Calculated properties

| compound | symmetry | functional | result |
|---|---|---|---|
| K3PO3S | P21/m | DFT (r2SCAN) | electron density of states mass 0.45 m_e; effective density of conduction states at 300 K 7.5e+18 per cm³; distance to the next conduction band 1.02 eV; hole mass 14 m_e; hole density of states mass 15 m_e; effective density of valence states at 300 K 1.5e+21 per cm³ |
| Zr2OsPtBi2 | I-42d | DFT (r2SCAN) | mean Bader basin volume (Zr) 15.5 Å³; mean Bader basin volume (Os) 25.8 Å³; mean Bader basin volume (Pt) 26.1 Å³; mean Bader basin volume (Bi) 26.4 Å³ |
| LiBiUS4 | Imma | r2SCAN+rVV10 | hole mass (along a) 0.81 m_e |
| half-Heusler MgPtSb | - | DFT (r2SCAN) | interband ε2 (0.5 eV) 4.0; interband ε2 (0.75 eV) 6.7; interband ε2 (1 eV) 19; interband ε2 (1.25 eV) 7.2; interband ε2 (1.5 eV) 4.2; interband ε2 (2 eV) 2.2 |
| C11H11ClO3 | P21 | r2SCAN+rVV10 | field gradient Vzz (Cl) 35.2 ×10²¹ V/m²; field gradient's asymmetry (Cl) 0.13; quadrupole coupling size (Cl) 69.6 MHz; highest NQR line (Cl) 34.9 MHz |
| FeCo7 | P4/mmm | DFT (r2SCAN) | mean Bader basin volume (Fe) 10.7 Å³; mean Bader basin volume (Co) 11.0 Å³ |
| In4Sn2Bi5 | C2/m | r2SCAN+rVV10 | mean Bader charge (In) 0.25 e; mean Bader charge (Sn) 0.03 e; mean Bader charge (Bi) -0.21 e |
| NaFe2F6 | P42nm | r2SCAN+U | bulk over shear modulus 2.76; longitudinal sound speed 5.68 km/s; transverse sound speed 2.81 km/s; mean sound speed 3.15 km/s; Debye temperature 405 K; minimum lattice thermal conductivity 1.2 W/(m K) |